TiVGe (space group I4/mmm), (001) surface, 6.9 Å thick layer / r²SCAN+D3(BJ) / mean density of states in a window of roughly ±0.2 eV centred on E$_{F}$ 0.784 states/eV per atom
Hf3Zr2Se10 (space group C2/m), sheet, 1 layer / HSE06+D3 / electron affinity (EA) 4.89 eV
InAsO$_{4}$ (space group I4$_{1}$/amd), (110) surface, 9.7 Å thick layer / DFT (LDA) / valence band maximum below the vacuum level 8.15 eV
Cu$_{11}$Ga$_{3}$ (space group Pm), In-on-Ga substitution (site 1 of 2), 1 in every 6 substituted / PET-MAD-S 1.6 (machine-learned potential) / substitution energy E$_{sub}$ 0.58 eV
Cd$_{2}$ZnWO$_{6}$ (space group P2$_{1}$/c), (010) surface, 11.0 Å thick layer / DFT-HSE06 / electron affinity (EA) 3.83 eV
Ba2CPNBr2 (space group Cm) / GLLB-SC / calculated electronic band gap 4.93 eV
Ba$_{4}$ZnIn$_{2}$ (space group I4/mmm) / r²SCAN+SOC / mean density of states in a window of roughly ±0.4 eV centred on E$_{F}$ 0.883 states/eV per atom
Mg2SeTe (space group R3m), (11-20) surface, 19.7 Å film / DFT (LDA) / electron affinity (EA) 3.94 eV
delafossite PdCoO$_{2}$ (space group R$\bar{3}$m), Nb-on-Co substitution, 1 in every 7 substituted / DFT-HSE06 (remark: doubtful: the average over energy may be far from the value at the Fermi level itself, and can even change the other way) / mean density of states in a window of roughly ±0.4 eV centred on E$_{F}$ 0.254 states/eV per atom
Ga$_{2}$Al$_{2}$N$_{3}$As (space group P1), Ge-on-As substitution (next to 1 Al and 3 Ga), 1 in every 4 substituted / DFT-r2SCAN / lattice constant a 3.263 Å / length of lattice vector b 5.945 Å / unit cell dimension c 11.45 Å / average bond length at the dopant site (4 nearest neighbors) 2.281 Å / relative change in volume per atom -0.515 %
Al2SbBi (space group I-42d), (110) surface, 4.4 Å film / DFT-r2SCAN / valence band maximum below the vacuum level 5.10 eV
GeS$_{2}$ (space group I$\bar{4}$2d), Cd-on-Ge substitution, 1 in every 10 substituted / AM05 / net magnetic moment of the simulation cell (spin only) 1.922 μ_B / maximum site-projected spin moment 0.302 μ_B
In$_{5}$N$_{2}$PAs$_{2}$ (space group Imm2), neutral vacant N site, 30 atoms per supercell / r²SCAN+D3(BJ) / mean density of states in a window of roughly ±0.4 eV centred on E$_{F}$ 0.137 states/eV per atom
Sc$_{4}$Rh$_{8}$Zn$_{2}$CdGa (space group I4/mmm) / PET-MAD-S 1.6 (machine-learned potential) / formation energy per atom -0.85 eV atom⁻¹
Ru$_{5}$Rh (space group Cm), (010) surface, 5.4 Å thick layer / DFT-HSE06 / work function φ 4.55 eV
Al$_{2}$B$_{4}$N$_{3}$P$_{3}$ (space group C222), neutral vacant N site (next to 2 B), 48-atom supercell, elemental reference states / DFT-r2SCAN / defect formation energy 3.81 eV